Crystal, Space group, System, Functional, Substitutional energy [eV]
wurtzite-stannite copper zinc germanium sulfide, -, "substitutional Cl impurity at the S site (Cl_S) (site 1 of 3), 1 in 16", PET-OMat-S (machine-learned potential), 0.3
Al₄AuGa₂La, "P4/mmm, no. 123", "substitutional Hg impurity at the Ga site (Hg_Ga), 1 in 8", r²SCAN+SOC, 0.0